Calculated properties

Ba2InO6Ta in Fm-3m, substitutional tungsten impurity at the tantalum site (W_Ta); r2SCAN with HSE06 band edges (remark: further charges may be stable); unpaired-electron count n_unp at a net charge of +1 0.00; unpaired-electron count n_unp at a net charge of 0 1; unpaired-electron count n_unp at a net charge of -1 2
6H-SZn, substitutional phosphorus impurity at the sulfur site (P_S), site 2b at 1/3 2/3 0.29; r2SCAN with HSE06 band edges; unpaired-electron count n_unp at a net charge of +2 1; unpaired-electron count n_unp at a net charge of +1 0.00; unpaired-electron count n_unp at a net charge of 0 1; unpaired-electron count n_unp at a net charge of -1 0.00
Sr2TaN3 in Cmc21, interstitial N; r2SCAN with HSE06 band edges; unpaired-electron count n_unp at a net charge of 0 1; unpaired-electron count n_unp at a net charge of -1 0.00
Cu2P7 in C2/m, substitutional oxygen impurity at the phosphorus site (O_P), site 8j at 0.12 0.34 0.17; r2SCAN with HSE06 band edges (remark: further charges may be stable); unpaired-electron count n_unp at a net charge of 0 1; unpaired-electron count n_unp at a net charge of -1 0.00
CsSi(P2O7)F in P21, As on Si's site; r2SCAN with HSE06 band edges (remark: further charges may be stable); unpaired-electron count n_unp at a net charge of +1 0.00; unpaired-electron count n_unp at a net charge of 0 1; unpaired-electron count n_unp at a net charge of -1 0.00
GeSiO4 in P3121, interstitial Si; r2SCAN with HSE06 band edges; unpaired-electron count n_unp at a net charge of +4 0.00; unpaired-electron count n_unp at a net charge of +3 1; unpaired-electron count n_unp at a net charge of +2 0.00; unpaired-electron count n_unp at a net charge of +1 1
CaOSZn in P63mc, substitutional nitrogen impurity at the oxygen site (N_O); r2SCAN with HSE06 band edges; unpaired-electron count n_unp at a net charge of +1 2; unpaired-electron count n_unp at a net charge of 0 1; unpaired-electron count n_unp at a net charge of -1 0.00
O4SrW in P4/nbm, substitutional lithium impurity at the strontium site (Li_Sr); r2SCAN with HSE06 band edges; unpaired-electron count n_unp at a net charge of +1 0.00; unpaired-electron count n_unp at a net charge of 0 1; unpaired-electron count n_unp at a net charge of -1 0.00
CuAu-ordered AsGa2P in P-4m2, vacant arsenic site (Va_As); r2SCAN with HSE06 band edges; unpaired-electron count n_unp at a net charge of +1 0.00; unpaired-electron count n_unp at a net charge of -1 0.00; unpaired-electron count n_unp at a net charge of -2 1; unpaired-electron count n_unp at a net charge of -3 0.00
CsSCN in Pnma, F on S's site; r2SCAN+rVV10 with HSE06 band edges; unpaired-electron count n_unp at a net charge of +1 0.00; unpaired-electron count n_unp at a net charge of 0 1; unpaired-electron count n_unp at a net charge of -1 0.00
H3NO6Sr2 in P-62m, oxygen self-interstitial (O_i); r2SCAN with HSE06 band edges; unpaired-electron count n_unp at a net charge of +1 1; unpaired-electron count n_unp at a net charge of 0 0.00; unpaired-electron count n_unp at a net charge of -2 0.00
In2O5P in P-1, substitutional sulfur impurity at the oxygen site (S_O), site 2i at 0.26 0.99 0.04; r2SCAN with HSE06 band edges; unpaired-electron count n_unp at a net charge of +2 0.00; unpaired-electron count n_unp at a net charge of +1 1; unpaired-electron count n_unp at a net charge of 0 0.00
2H-MoS2 in P63/mmc, substitutional antimony impurity at the molybdenum site (Sb_Mo); r2SCAN+rVV10 with HSE06 band edges; unpaired-electron count n_unp at a net charge of 0 1; unpaired-electron count n_unp at a net charge of -1 0.00
Sr2ZnSbP in P21/m, Al on Zn's site; r2SCAN+rVV10 with HSE06 band edges; unpaired-electron count n_unp at a net charge of +1 0.00; unpaired-electron count n_unp at a net charge of 0 1
HfO8Zr3 in I-42m, hafnium self-interstitial (Hf_i); r2SCAN with HSE06 band edges (remark: further charges may be stable); unpaired-electron count n_unp at a net charge of +4 0.00; unpaired-electron count n_unp at a net charge of +3 1; unpaired-electron count n_unp at a net charge of +2 0.00; unpaired-electron count n_unp at a net charge of +1 1; unpaired-electron count n_unp at a net charge of 0 0.00
T2-Al2C2Mg in P-3m1, carbon-on-aluminum antisite defect (C_Al); r2SCAN with HSE06 band edges; unpaired-electron count n_unp at a net charge of +1 0.00; unpaired-electron count n_unp at a net charge of 0 1; unpaired-electron count n_unp at a net charge of -1 0.00; unpaired-electron count n_unp at a net charge of -2 1